HSE06-D3(BJ)//r2SCAN+rVV10 predicts that the reaction O-H* + Hf(NMe2)4 → O-Hf(NMe2)3* + HNMe2 (Hf(NMe2)4 = tetrakis(dimethylamido)hafnium) at a full inhibitor layer of methanesulfonic acid (bound by MeSO3H + OH* → CH3SO3* + H2O; 3.4 per nm²) on amorphous SiO2 with 4.1 OH per nm² (1.45 nm² cell) (remark: not checked against measurements; one patch of a glass that a learned potential made; the slab has a lower form) has a ΔEr for non-interacting reactants going to non-interacting products of -0.41 eV. ωB97M-V//r2SCAN+rVV10 predicts that the etch step *TiCl + *O + HF(g) + HF(g) → *TiCl-F + *O-H + HF(g) (HF splitting its H-F bond over TiCl and O, with a second HF as the proton's relay) on surface-chlorinated rutile-type TiO2(110) with Cl areal densities of 2.6 nm⁻² (terminal) and 2.6 nm⁻² (bridging) (1.15 nm² slab cell) (remark: not checked against measurements; includes the strain of a crowded layer; other bonds change too; sensitive to the slab's thickness; the product isn't quite the equation's) has an energy change of reaction, separated reactants to products after desorption of -1.23 eV, a reaction energy before product desorption, relative to the separated reactants of -1.79 eV and an energy of the desorbed gaseous product relative to its adsorbed state of 0.56 eV. optB88-vdW//rev-vdW-DF2 predicts that scission of surface-bound CH2CH into surface-bound CH2 and CH on the Al/Co termination of CoAl(110) (remark: not checked against measurements) has an energy of reaction with all species adsorbed separately of 0.26 eV. optB88-vdW//rev-vdW-DF2 predicts that RuO3(OH)* → RuO4* + H* on Ru/Si-terminated RuSi(110) with the CsCl structure (remark: this method puts whole depositions too far uphill) has an energy of reaction with all species adsorbed separately of 0.45 eV. rev-vdW-DF2 predicts that the bond-breaking step that turns adsorbed Ti(NH3)Br2 into adsorbed Ti(NH2)Br2 plus hydrogen adatom on N/Ti-terminated TiN(100) (remark: this method puts whole depositions too far uphill) has an energy of reaction with all species adsorbed separately of -0.40 eV. r2SCAN+rVV10//rev-vdW-DF2 gives the reaction CHCHCCH* + O* → CHCCHC* + OH* on the Ru(10-15) surface (remark: not checked against measurements) an energy of reaction with all species adsorbed separately of 0.20 eV. rev-vdW-DF2 predicts that CHNH* → CH* + NH* over the Si-terminated (011) facet of IrSi (b < a < c) (remark: not checked against measurements) has an energy of reaction with all species adsorbed separately of 1.48 eV. rev-vdW-DF2 gives the reaction Mo(CH2CHCH2)Cp(CO)2* + O* → Mo(cyclo[CCHCHCHCH])(CH2CHCH2)(CO)2* + OH* on Mo(110) (remark: this method puts whole depositions too far uphill) an energy of reaction with all species adsorbed separately of 0.43 eV. RPBE//rev-vdW-DF2 gives Al–ligand bond scission in Al(CH3CH(CH2)CH3)Cl* yielding AlCl* and CH3CH(CH2)CH3* on the Al/Rh-terminated (110) surface of RhAl (remark: this method puts whole depositions too far uphill) an energy of reaction with all species adsorbed separately of 0.11 eV. RPBE//rev-vdW-DF2 predicts that N2O* → N2* + O* on Ir(111) (remark: not checked against measurements) has an energy of reaction with all species adsorbed separately of -2.34 eV. HSE06-D3(BJ)//r2SCAN+rVV10 gives the reaction FC6H4NH2 → C6H5FN* + H* (by N-H scission) on a-Al2O3 slab with 7.2 surface OH per nm² (in-plane cell area 1.11 nm²) (remark: not checked against measurements; one patch of a glass that a learned potential made; the slab has a lower form) a final-state energy with products adsorbed, relative to reactants at infinite separation of -0.46 eV. r2SCAN+rVV10 predicts that the reaction Si-N + H2S → Si-SH + H-N of one molecule with one Si-N bond in hydrogenated amorphous silicon carbonitride (SiCN:H) with 39% H (modelled as Si36N22C28H54) (at one 1.79 Å bond picked for a low product, with the attacked Si bonded to 4 N, and the leaving N to 3 Si at angles of 112° and 127° to the bond) (remark: this method missed its lab check on reaction energies; the glass is a bond-switching model) has a reaction energy ΔE referenced to the isolated molecule and the bare glass, negative if favorable of -1.25 eV. optB88-vdW//r2SCAN+rVV10 predicts that the reaction N-H* + PH3 → N-PH2* + H2 on non-crystalline Si3N4 with 4.3 surface NH2 and 4.3 surface NH per square nanometer (in-plane cell area 1.16 nm²) (remark: not checked against measurements; its edge-sharing tetrahedra may be unusually reactive; one patch of a glass that a learned potential made; the slab has a lower form) has a final-state energy with products adsorbed, relative to reactants at infinite separation of 0.05 eV, a ΔEr for non-interacting reactants going to non-interacting products of 0.17 eV and an energy cost of desorbing the volatile by-product of 0.12 eV. rev-vdW-DF2 gives cyclo[CH(SiI3)CHCHCHCH]* -> (Cp)* + SiI3* on Si-terminated NiSi2(111) (remark: not checked against measurements) an energy of reaction with all species adsorbed separately of -0.33 eV. r2SCAN+rVV10//rev-vdW-DF2 gives the TaN(10-11) surface reaction Ta(NH3)F* → Ta(NH3)* + F* (ε phase, N-terminated slab) (remark: this method puts whole depositions too far uphill) an energy of reaction with all species adsorbed separately of 0.34 eV. rev-vdW-DF2 gives the surface reaction CO2* → CO* + O* on the Ni-terminated δ-Ni2Si(100) surface (axes b < a < c) (remark: not checked against measurements) an energy of reaction with all species adsorbed separately of -0.92 eV. optB88-vdW//r2SCAN+rVV10 gives the reaction Mo(PhEt)2 → C16H19Mo* + H* (by C-H scission; Mo(PhEt)2 = bis(ethylbenzene)molybdenum) on clean (111) surface of platinum (in-plane cell area 1.07 nm²) (remark: not checked against measurements; a structure isn't fully relaxed; its electronic state is in doubt) a reaction energy from the separated reactants to the adsorbed products, with the surface annealed of -2.85 eV. optB88-vdW//rev-vdW-DF2 gives the reaction CH3CCHCCH3* → CH3CCHCCH2* + H* on Al/Ni-terminated NiAl(110) (remark: not checked against measurements) an energy of reaction with all species adsorbed separately of -0.07 eV. RPBE//rev-vdW-DF2 predicts that the reaction CH3N(C)CH2CCH2* + O* → CH3N(C)CH2CCH* + OH* on the Ni(111) surface (remark: not checked against measurements) has an energy of reaction with all species adsorbed separately of -0.50 eV. HSE06-D3(BJ)//r2SCAN+rVV10 gives the reaction Si (second layer) + Ge (top layer) → Si (top layer) + Ge (second layer) (direct exchange between the top two layers; the two bonded atoms swap places directly, with no adatom or vacancy to help) on clean Ge(001)-(2×1) surface (in-plane supercell area 2.56 nm²) (remark: not checked against measurements) an E_rxn of 0.30 eV and a ΔE_rxn, product at the best site found of 0.17 eV. rev-vdW-DF2 predicts that AlI* -> Al* + I* on Al/Ir-terminated IrAl (110) (remark: this method puts whole depositions too far uphill) has an energy of reaction with all species adsorbed separately of 0.22 eV. RPBE//rev-vdW-DF2 predicts that AlCl3* → AlCl2* + Cl* on W(110) (remark: this method puts whole depositions too far uphill; a pose with a barely broken bond is lower) has an energy of reaction with all species adsorbed separately of -0.01 eV. RPBE//rev-vdW-DF2 predicts that the reaction Cu(Me-amd)* + H* → Cu* + HMe-amd* on Cu(111) (HMe-amd: N,N'-dimethylacetamidine, Me-amd: N,N'-dimethylacetamidinate) (remark: this method puts whole depositions too far uphill) has an energy of reaction with all species adsorbed separately of -0.30 eV. RPBE//rev-vdW-DF2 predicts that the reaction H2* → 2 H* on Rh(111) precovered with 1.3 (Cp) per nm² (1.57 nm² cell) (remark: not checked against measurements; it may split as it lands) has an energy of reaction with all species adsorbed separately of -0.60 eV. optB88-vdW//rev-vdW-DF2 predicts that the reaction acac* → CH3C(O)CHC(CH2)O* + H* on Sc/Si-terminated ScSi(010) (axes c < a < b) (acac: acetylacetonate) (remark: not checked against measurements; the program warned about an electronic state) has an energy of reaction with all species adsorbed separately of -0.56 eV. optB88-vdW//rev-vdW-DF2 gives the conversion of surface-bound CoCl2 and BH2 into surface-bound CoCl and BH2Cl on Co(0001) (remark: this method puts whole depositions too far uphill) an energy of reaction with all species adsorbed separately of 0.33 eV. HSE06-D3(BJ)//r2SCAN+rVV10 predicts that the reaction O-H* + MoOCl4 → O-MoCl4(OH)* on 4H-SiC(0001), with one OH on each top Si atom (0.98 nm² cell) (remark: not checked against measurements; on the hexagonally stacked one of this polytype's two terraces) has a final-state energy with products adsorbed, relative to reactants at infinite separation of 0.70 eV. HSE06-D3(BJ)//r2SCAN+rVV10 predicts that the reaction OH* + CF3COOH → O2CCF3* + H2O (surface group's replacement) on hydroxylated monoclinic HfO2(-111) with 2.3 terminal and 2.3 bridging OH/nm² (in-plane supercell area 1.31 nm²) (remark: not checked against measurements) has an energy change on going from the separated reactants to the separated products of -0.95 eV, an E(separated products, best site found) − E(separated reactants) of -1.24 eV, a reaction energy ΔE, separated reactants → adsorbed products (before desorption) of -2.07 eV and an energy needed to release the adsorbed product into the gas phase of 1.13 eV. rev-vdW-DF2 predicts that the reaction CH3CH2CH* → CH3CH2C* + H* on Al/Sc-terminated Al3Sc(111) (remark: not checked against measurements) has an energy of reaction with all species adsorbed separately of 0.55 eV. RPBE//r2SCAN+rVV10 predicts that the etch step COF2(g) → COF (on 1 Al and 1 N) + F (on 1 Al) (COF2 breaking its C-F bond) on adsorbate-free AlN(10-10) (A_cell = 0.93 nm²) (remark: not checked against measurements) has an energy of the product state with respect to the non-interacting reactants of -4.14 eV. optB88-vdW//rev-vdW-DF2 gives the elementary step Al(C2H5)(CH3O)* + * → Al(C2H5)* + CH3O* on Al-terminated Al3Ta(110) (remark: this method puts whole depositions too far uphill) an energy of reaction with all species adsorbed separately of 0.64 eV. rev-vdW-DF2//r2SCAN+rVV10 predicts that the reaction O-H* + O-Zr(NEtMe)3* → (O)2Zr(NEtMe)2* + HNEtMe (later ligand exchange; following O-H* + Zr(NEtMe)4 → O-Zr(NEtMe)3* + HNEtMe; the grafted Zr is bonded to two O of the surface) on hydroxylated m-ZrO2(-111) with 4.5 bridging OH groups per nm² (in-plane supercell area 1.33 nm²) (remark: not checked against measurements) has a reaction energy to the separated products at the best site found of 0.60 eV and a ΔE_rxn (adsorbed products, before desorption) of 0.45 eV.